Simulation summary

| Formula | Symmetry | System | measured | Functional | Remark | Result |
|---|---|---|---|---|---|---|
| Co1 Fe1 | Pm-3m | - | ordered moment 3 μB (B2, for Fe, ordered alloy, approximate value, polarised neutron diffraction) | PBE+D2 | - | electronic DOS in a window of about ±0.2 eV centered on the Fermi energy 0.682 states/eV per atom; average band velocity magnitude at E_F 3.536 10⁵ m/s; spin polarisation of the electronic states near the Fermi level -60.20 %; largest atomic spin magnetic moment 2.761 Bohr magnetons |
| Al2 As5 Ga1 In2 | Cm | - | - | MACE-MPA-0+D3(BJ) (machine-learned potential) | - | bulk modulus 70 GPa |
| Si1 Ti1 (100) surface | Cmmm | d_slab = 3.6 Å | - | DFT-PBE | - | electron work function 3.69 eV |
| Au1 Rb1 | Pm-3m | Hg-on-Au substitution (Hg_Au), 1/16 substitution | - | HSE03 | doubtful | total magnetic moment per cell 1 Bohr magnetons |
| Pt3 S1 Se5 | Cm | - | - | PBE+D3(BJ) | - | unit-cell edge length a 11.59 Å; b-axis lattice constant 3.740 Å; lattice parameter c 8.060 Å; density 9.634 g/cm3; ⟨d_NN⟩ 2.486 Å; lattice parameter β (conventional cell) 92.63 degrees |
| O4 Pb1 Sn3 | I4mm | - | - | r2SCAN+D3(BJ) | - | calculated bandgap energy 0.40 eV |
| LiTi3S6 | P-3m1 | neutral S vacancy (site 3 of 3), 40-atom cell, from the pure elements | - | DFT (r2SCAN) | doubtful: it includes the strain energy of another functional's geometry | defect formation energy 3.69 eV |
| Ga1 In3 Se3 Te1 | P3m1 | Si-on-Ga substitution (Si_Ga), 1/4 substitution | - | HSEsol | doubtful | total magnetic moment per cell 0.500 Bohr magnetons; largest atomic spin magnetic moment 0.039 Bohr magnetons |
| Co3 La2 (110) surface | Cmce | d_slab = 4.3 Å | - | DFT (r2SCAN) | - | electronic DOS in a window of about ±0.2 eV centered on the Fermi energy 0.681 states/eV per atom; spin polarisation of the electronic states near the Fermi level 35.15 %; largest atomic spin magnetic moment 1.772 Bohr magnetons |
| FeCoB2 | Pmc21 | - | - | DFT-PBEsol | - | electronic DOS in a window of about ±0.2 eV centered on the Fermi energy 0.570 states/eV per atom; spin polarisation of the electronic states near the Fermi level -65.57 %; largest atomic spin magnetic moment 0.999 Bohr magnetons |
| CsCl-type CsAu (110) surface | - | d_slab = 12.4 Å | - | DFT-PBEsol | doubtful: it includes the strain energy of another functional's geometry | E_surf 0.17 J m⁻² |
| B2 IrAl (110) surface | - | d_slab = 10.6 Å | - | DFT-PBE | - | calculated bandgap energy 0.00 eV |
| Ge1 Mg2 P4 Si1 | I-4 | - | - | DFT (r2SCAN) | - | bulk modulus 76 GPa |
| FeSb | P63/mmc | (11-20) surface, 4.0 Å film | - | DFT-PBE | - | ⟨d_NN⟩ 2.540 Å; film thickness measured between the outermost atomic centers 2.856 Å; separation of the closest pair of atoms 2.504 Å |
| Ga3 K1 Na1 | I4/mmm | - | - | DFT (LDA) | doubtful: the cell and its end members may not have kept one structure | formation energy referenced to the I4/mmm phases of K2Ga3 and Na2Ga3 9.094 meV per atom |
| In5P3Sb2 | R3m | (11-20) surface, 8.7 Å film | - | DFT (r2SCAN) | - | E_surf 0.48 J m⁻² |